1. near-interface Al_Ga in an a-HfO₂/a-InGa₃Zn₂O₈ stack, 0.6 Å into the amorphous InGa3Zn2O8 from interface 2, at a site bonded to 4 O, Fermi level at the VBM of amorphous InGa3Zn2O8, against fcc Al and α-Ga: DFT-HSE06 (remark: one site in one model; a hybrid's energy for a metal is a doubtful reference; not checked against measurements) formation energy (charge 0) -2.72 eV
2. O vacancy near the SiO₂ interface on the polar faces of 4H-SiC (model 3), 3.2 Å into the amorphous SiO2 from interface 1, the Si face, (0001), of 4H-SiC against SiO2, at a site bonded to 2 Si, Fermi level at the VBM of 4H-SiC, against O2 molecules: HISS (remark: one site in one model; not checked against measurements) formation energy (charge +2) 5.47 eV, formation energy (charge +1) 6.54 eV, formation energy (charge 0) 6.15 eV, formation energy (charge -1) 12.24 eV, formation energy (charge -2) 16.37 eV